DFT results

At the LDA level, ScPt5As (No. 123) shows an electronic density of states near the Fermi level (within about 0.2 eV) of 0.244 states/eV per atom.
According to LDA, hexagonal iron germanide has a heat of formation of -0.22 eV per atom.